Calculated properties

When an isolated pair of neutral Si and Rh atoms (lowest electronic state found, relative to the separate atoms) is calculated with scalar-relativistic PBE0 (remark: not checked against measurements), the interaction energy (1.8 Å apart) is -2.909 eV and the interaction energy (2 Å apart) is -3.737 eV.
When the Cl2-induced oxidation in water of the Ga–As linkage in a Ga(OH)2(H2O)–AsH2 cluster representing GaAs (3 further explicit waters, etchant at 1 mol/L) is calculated with LC-ωPBE-D3(BJ)/SMD//B3LYP-D4 (remark: this method missed its lab check; includes the metal's uptake of water; the metal may hold too few waters), the Gibbs energy of the reactant complex relative to the separated reactants (25 °C) is 9.4 kJ/mol and the Gibbs energy of the product complex relative to the separated reactants (25 °C) is -312.1 kJ/mol.
We ran HSE06-D3(BJ)//r²SCAN+rVV10 on tricarbonyl(trimethylenemethane)ruthenium adsorbed on β-Si3N4(0001) with 6.0 OH/nm² and 6.0 NH/nm² (1.50 nm² cell) (remark: not checked against measurements; the slab has a lower form) and found that its molecular adsorption energy (negative if bound) is -0.64 eV.
We ran ωB97M-V//ωB97X-D3(BJ) on the gas-phase dissociation PCl2(NHMe)⁺ → PCl(NHMe)⁺ + Cl (remark: not checked against measurements) and found that its dissociation energy at 0 K is 1.50 eV.
When Mo(NH2)Cl3* decomposition to Mo(NH2)Cl2* + Cl* over Mo/N-terminated β-Mo2N(001) is calculated with r²SCAN+rVV10//rev-vdW-DF2 (remark: the same calculation in rev-vdW-DF2 missed its lab check; may include the slab's own magnetism), the activation barrier from the adsorbed reactant is 0.73 eV.
We ran transition-state theory on optB88-vdW//r²SCAN+rVV10 on the reaction Ru(tmm)(CO)3 → Ru(tmm)(CO)2* + CO (Ru(tmm)(CO)3 = tricarbonyl(trimethylenemethane)ruthenium) at a full inhibitor layer of (dimethylamino)trimethylsilane (bound by SiMe3(NMe2) + H* → SiC3H9* + C2H7N; 3.0 per nm²) on hydroxylated monoclinic ZrO2 (-111) surface with a bridging OH density of 4.5 nm⁻² (1.33 nm² cell, gas at 10 Pa) (remark: not checked against measurements; from a constrained structure, not a true saddle; the final products' energy is unknown; with estimated vibrations) and found that its log10 of the net rate per site in s⁻¹, ignoring competing reactions (150 °C) is -43.0, its log10 of the net rate per site in s⁻¹, ignoring competing reactions (250 °C) is -35.0 and its log10 of the net rate per site in s⁻¹, ignoring competing reactions (350 °C) is -29.5.
When cyclo[CCHCHCHCHCH]* on Mo(110) is calculated with RPBE//rev-vdW-DF2 (remark: the same calculation in rev-vdW-DF2 missed its lab check), the formation energy (against CH4(g) and H2(g)) is 6.87 eV.
We ran r²SCAN with HSE06 band edges on sulfur on the oxygen site in HfZrO4 (Cmmm) (on the 4j site with 2 Hf + 1 Zr neighbours at a mean 2.10 Å, in the growth that favours it most, with chemical potentials relative to the elements of -0.11 eV for S and -2.95 eV for O) (remark: the host itself is unstable; the chemical potentials are unsure; an unsure finite-size correction; not checked against measurements) and found that its formation energy with Fermi level at valence band top (charge +5) is -7.01 eV.
When the gas-phase reaction [MoCl4]2 → 2 MoCl4 is calculated with ωB97M-V//PBE0-D3(BJ) (remark: not checked against measurements; a ground state's spin is unsure), the dissociation enthalpy at 298 K is 48.9 kJ/mol, the Gibbs energy of reaction at 298 K and 1 bar is -2 kJ/mol, the Gibbs energy of reaction at 500 K and 1 bar is -37 kJ/mol and the Gibbs energy of reaction at 700 K and 1 bar is -71 kJ/mol.
When N on O's site in amorphous In-Ga-Zn oxide (In:Ga:Zn = 3:1:2) (at an O site originally bonded to Ga at 1.80 Å, In at 2.07 Å, In at 2.24 Å) is calculated with HISS (remark: a learned potential made the glass; not checked against measurements, and a related check on crystals missed; a single hole may be bound too weakly; one site in one model), the effective correlation energy U is -0.14 eV.
When the reaction GeCl2(g) → GeCl2* (addition to dangling bonds; the Ge atom bridges the two sites) at the two atoms of one dimer (bare Ge and bare Ge) on otherwise H-saturated Ge(001)(2×1) (2.56 nm² cell) is calculated with rev-vdW-DF2//r²SCAN+rVV10 (remark: not checked against measurements), the reaction energy (from the separated reactants to the product) is -1.03 eV.
We ran DFT-r2SCAN on a V_O filled by one H in amorphous In-Ga-O, In:Ga = 1:5 (charge +1, with H bonded to Ga at 1.58 Å, Ga at 1.75 Å, and 2.37 Å from the nearest O) (remark: a learned potential made the glass; this method's wavenumbers just missed their lab check) and found that its highest harmonic wavenumber of H is 1911 cm-1 and its Bader charge of H is -0.42 e.
When the loss of one N(CH3)2 ligand from Al(N(CH3)2)3I* to form Al(N(CH3)2)2I* + N(CH3)2* on the aluminum/scandium-terminated Al3Sc(111) facet is calculated with harmonic transition-state theory on RPBE//rev-vdW-DF2, the log10 of the forward rate constant in s⁻¹ (200 °C) is 7.1, the log10 of the forward rate constant in s⁻¹ (300 °C) is 8.3, the log10 of the forward rate constant in s⁻¹ (400 °C) is 9.1 and the log10 of the backward rate constant in s⁻¹ (300 °C, per site at unit coverages) is 3.1.
When the aqueous cleavage of the Si-H bond of SiH(SiH3)2-H (a cluster model of silicon) by water (helped by HF) (3 further explicit waters, etchant at 1 mol/L, associative path) is calculated with DLPNO-CCSD(T)/CBS//B3LYP-D4 plus ωB97M-V/SMD solvation (remark: this method missed its lab check; in ωB97M-V/SMD it lies below a neighboring minimum, so is no barrier from that side), the Gibbs energy of the second transition state relative to the separated reactants (Si-H breaks and H transfer, 25 °C) is 133.7 kJ/mol.
When an O atom (bonded to 3 In and 1 Ga; 3.00 Å from the defect) at interstitial H (charge -1; as a hydroxyl; nearest metals In at 2.4 Å, In at 2.5 Å, In at 2.9 Å, Ga at 2.9 Å and Ga at 3.3 Å) in amorphous In-Ga-Zn oxide (In:Ga:Zn = 3:1:1) is calculated with DFT-r2SCAN (remark: such values missed their lab check; a learned potential made the glass; metals trap two of the electrons, and in HSE06 such forms are almost never as stable as charge +1), the quadrupole coupling C_Q of ¹⁷O is -2.22 MHz and the field-gradient asymmetry η is 0.40.
We ran DFT-r2SCAN on an O atom (of a hydroxyl; neighbours Ga at 1.85 Å (which has 4 O), Ga at 1.99 Å (5 O); H at 0.982 Å; 0.98 Å from the defect) at interstitial H (charge +1; as a hydroxyl; nearest metals Ga at 2.3 Å, Zn at 2.5 Å, Zn at 2.6 Å, Ga at 2.6 Å and Zn at 2.8 Å) in InGaZnO4 quenched into the amorphous state at 270 K ps⁻¹ (remark: not checked against measurements; a learned potential made the glass; includes a lasting rearrangement of the glass; without the cell's charged background, about 0.2 eV higher per unit of positive charge; with the core hole its sign may differ) and found that its initial-state O 1s binding-energy shift (relative to its element's mean in the defect-free film) is 0.69 eV and its initial-state O 1s binding-energy shift (relative to the same atom without the defect) is 1.08 eV.
We ran scalar-relativistic r²SCAN on a two-atom system of uncharged Xe and Au in free space (lowest electronic state found, spin-unrestricted) and found that its expectation value of S² (0.4 Å apart) is 3.76, its expectation value of S² (0.45 Å apart) is 3.76, its expectation value of S² (0.5 Å apart) is 3.76, its expectation value of S² (0.6 Å apart) is 3.76, its expectation value of S² (0.7 Å apart) is 3.76 and its expectation value of S² (0.8 Å apart) is 3.76.
We ran HSE06 on r²SCAN+rVV10 geometries on Br-substituted 2H-MoS2 (P63/mmc, 6.25% of the S sublattice, 2.3×10²¹ dopants/cm³) (bulk layered crystal, periodic array of neutral dopants, at the undoped r2SCAN+rVV10 lattice, no spin-orbit coupling) (remark: not checked against measurements) and found that its magnetic moment per dopant is 0.92 μB, its magnetic moment on Br is 0.06 μB and its magnetic moment on Br's neighbors is 1 μB.
When initially bare Si0.5Ge0.5(100), with buckled dimers (p(2×2)), after adsorbing 1.6 F per nm² (1.23 nm² cell) is calculated with rev-vdW-DF2//r²SCAN+rVV10 (remark: one random arrangement of the alloy; r2SCAN+rVV10 missed its lab check on level shifts), the shift of the vacuum level from the unmodified surface (against the potential deep in the slab) is 0.36 eV.
We ran ωB97M(2) with measured sublimation enthalpies and rev-vdW-DF2's formation energy of the solid on the reaction 3 MoO2Br2(g) + 4 SiHCl3(g) + 4 H2(g) → MoSi2(s) + 2 MoOBr3(g) + 2 SiCl4(g) + 4 HCl(g) + 4 H2O(g) (remark: the same calculation in ωB97M-V missed its lab check) and found that its reaction enthalpy at 298 K is 1.32 eV.
We ran r²SCAN + Landauer transport on the Σ19 (116)[1-10] symmetric tilt grain boundary in fcc Rh (remark: this method missed its lab check; may depend on the cell's size; may include another fault beside the boundary) and found that its specific resistance is 0.453 fΩ m², its mean electron reflection probability is 51.8 % and its Landauer conductance per area is 1.144 ×10¹⁵ S/m².
When interstitial Sr in amorphous Si3N4 (mean over cells' lowest sites) is calculated with DFT-r2SCAN (remark: not checked against measurements; a learned potential made the glass; the guest binds to a flaw of the glass in some cells; a charge between them is left out, as it didn't stay on the guest), the transition level above valence band (+2/0) is 1.42 eV.
We ran r²SCAN+rVV10 on bare Ru(10-10) following oxygen adsorption, 17.4 × 10¹⁴ cm⁻² O added (0.92 nm² cell) (remark: a rebuilt layer, which a real surface needn't reach; r2SCAN+rVV10's magnetism here may be an artefact) and found that its mean Bader charge (added O bonded to 3 Ru) is -0.82 e and its mean O-Ru bond length (added O bonded to 3 Ru) is 2.000 Å.
We ran a collision-limit estimate on ωB97M(2)//PBE0-D3(BJ) on the gas-phase reaction [Ag(NEtMe)]2 → 2 Ag(NEtMe) (remark: not checked against measurements) and found that its log10 of an upper bound on the high-pressure rate constant in s⁻¹ (200 °C) is -3.6, its log10 of an upper bound on the high-pressure rate constant in s⁻¹ (300 °C) is 0.5 and its log10 of an upper bound on the high-pressure rate constant in s⁻¹ (400 °C) is 3.5.